Simulation summary

The point defect Zr_Ru in Al3Ru2 in #139 (chemical potentials bounded by the elemental phases or spontaneous vacancy formation, competing compounds not considered) was studied in RPBE on r2SCAN geometries (remark: not checked against measurements), where its dissolution energy of Zr from bulk Zr (Ru-rich) equals 1.43 eV and its dissolution energy of Zr from bulk Zr (Al-rich) equals -0.25 eV.